First-principles data

TiHf₂N₃ [I4/mmm]
functional: DFT-r2SCAN
shear modulus μ: 170 GPa
modulus of elasticity: 422 GPa

Sc3MnCo4Ru4Al4 [P-43m]
functional: DFT-r2SCAN
mean atomic volume: 13.7 Å^3/atom

GdBiFe2O6 [Pm]
functional: DFT-r2SCAN
bulk modulus B: 115 GPa

V₄MnS₈ [F-43m]
functional: DFT-r2SCAN
maximum atomic magnetic moment μ_max: 3.99 Bohr magnetons
saturation magnetic polarisation Js: 0.54 T
ferromagnetic stabilization energy relative to the lowest competing magnetic order: 21 meV per magnetic atom

Ni₄CuO₅ [C2/m]
functional: r2SCAN+U
enthalpy of formation: -1.11 eV/atom

MgSi2P2Cl2 [R-3m]
functional: r2SCAN+rVV10
mass per unit volume: 2.37 g/cm3
decomposition energy (negative if stable): 9 meV per atom
cohesive energy per atom: 4.07 eV/atom

carborundum (SiC) [Pnma]
functional: DFT-HSE06
calculated bandgap: 3.31 eV
measured: SiC (6H, P63mc): band gap 3.0 eV (300 K)

InAuZr [F-43m], temperature: 300
functional: Boltzmann equation in r2SCAN
directionally averaged lattice thermal conductivity κL at 300 K from the r2SCAN phonon BTE: 12.75 W/(m K)
smallest principal value of the lattice thermal conductivity tensor at 300 K from the Boltzmann transport equation with r²SCAN: 12.75 W/(m K)
κL,max/κL,min at 300 K (r2SCAN, BTE): 1.00
average relative linewidth ⟨Γ/ω⟩ at 300 K from the r2SCAN phonon Boltzmann equation: 0.53 %
fractional contribution of intermode tunnelling to κph at T = 300 K from the phonon Boltzmann equation in r2SCAN: 0.49 %

ordered Sn₀.₅Ge₀.₅Se [P2₁/c]
functional: r2SCAN+rVV10
magnetic moment: 0.00 μ_B/atom

In₂Ca₅Sb₂P₄ [Pbam]
functional: DFT-HSE06
calculated minimum direct band gap: 0.43 eV

WGdN₃ [Pna2₁]
functional: r2SCAN, with HSE06's ε∞
wavenumber of the highest vibrational mode at the Brillouin zone center with TO–LO splitting: 971 1/cm
width of the negative-permittivity region between 770 and 1250 cm⁻¹: 63 1/cm

TeSe [P1]
functional: DFT-r2SCAN
magnetic moment: 0.00 μ_B/atom

TcVTe [F-43m]
functional: DD-RSH-CAM with spin-orbit coupling
calculated bandgap: 0.53 eV

Pt₃FeO₆ [Cmmm]
functional: r2SCAN+U
enthalpy of formation: -0.92 eV/atom

SnMn₂Te₄ [Pnma]
functional: DFT-HSE06
calculated minimum direct band gap: 0.52 eV

MoPO₄N [P4/n]
functional: the Bethe-Salpeter equation for an X-ray absorption spectrum (on r2SCAN's bands)
BSE absorption cross-section at the first N K-edge peak: 7.63 Mb

PaTh₃C₄ [I4/mmm]
functional: DFT-PBEsol
bulk modulus B: 145 GPa

PdAg₂O₃ (11-26) [R3c]
functional: DFT-r2SCAN
remark: perhaps lowered by a distortion
γ_surf: 0.76 J m⁻²

TiIn₂CdO₆ [R3]
functional: DFT-r2SCAN
bulk modulus B: 173 GPa

PtS [P6222], (11-22) surface
functional: DFT-r2SCAN
E_vac − EF: 5.50 eV

GeAsTe₃ [R3m]
functional: r2SCAN+rVV10
magnetic moment: 0.00 μ_B/atom

GaTmSi [I4₁md]
functional: anisotropic Eliashberg theory in r2SCAN
r2SCAN superconducting critical temperature from the anisotropic Eliashberg equations: 0.0 K

Co4Si3O12 [I-42d]
functional: DFT-r2SCAN
shear modulus μ: 121 GPa
modulus of elasticity: 308 GPa

CuAg₂PSe₄ (120) [Pmn2₁]
functional: DFT-r2SCAN
remark: perhaps lowered by a distortion
γ_surf: 0.19 J m⁻²